First-principles data

With LDA, we obtain for ZnHfO3 in R-3, No. 148 (remark: doubtful) a hole mass (harmonic mean over directions) of 1.592 m_e.
Calculations on MgSnSi2O7 in C2, No. 5 with PBEsol (remark: doubtful) yield a hole mass (harmonic mean over directions) of 2.221 m_e.
Calculations on strontium nitride hydride (Sr2NH) in Fd-3m, No. 227 with PBEsol yield a hole mass (harmonic mean over directions) of 4.130 m_e.
With optPBE-vdW, we obtain for CHF3 in P6_3, No. 173 (pressure: 3 GPa) (remark: doubtful) a hole mass (harmonic mean over directions) of 6.785 m_e.
Calculations on CH7P7O4 in Pc, No. 7 (pressure: 3 GPa) with HSE06+D3(BJ) (remark: doubtful) yield a hole mass (harmonic mean over directions) of 1.157 m_e.
With r2SCAN+D3(BJ), we obtain for InGaCl6 in C2 a hole mass (harmonic mean over directions) of 2.092 m_e, a shear modulus (Hill average) of 10.90 GPa, a Young's modulus (Hill average) of 27.63 GPa and a Poisson's ratio (Hill average) of 0.267.
With r2SCAN, we obtain for Pb3Zn2S5 in I-4m2, No. 119 a hole mass (harmonic mean over directions) of 0.699 m_e and a median energy of the optical transitions of 4.593 eV.
With PBEsol, we obtain for AgPbSeF in P4/nmm, No. 129 ((001) biaxial strain, ε_∥ = +2%, ε_⊥ = 0) a hole mass (harmonic mean over directions) of 0.557 m_e, an energy relative to the unstrained cell of 7.012 meV/atom and a mean in-plane stress, positive in tension of 2.880 GPa.
With r2SCAN+D3(BJ), we obtain for CI5NS2 in P-1, No. 2 (remark: doubtful: two programs disagree under rev-vdW-DF2) a hole mass (harmonic mean over directions) of 3.806 m_e.
Calculations on ordered Cd0.5Hg0.25Zn0.25S in Pm, No. 6 (-1.5% isotropic strain within the (001) plane) with PBEsol yield a hole mass (harmonic mean over directions) of 0.264 m_e, an energy relative to the unstrained cell of 3.167 meV/atom and a mean in-plane stress, positive in tension of -1.338 GPa.
Calculations on ordered Ga0.375Al0.625P0.125As0.875 in Pm, No. 6 with r2SCAN yield a hole mass (harmonic mean over directions) of 0.227 m_e and a median energy of the optical transitions of 4.724 eV.
With PBEsol, we obtain for LiLaO2 in R-3m, No. 166 a hole mass (harmonic mean over directions) of 0.972 m_e.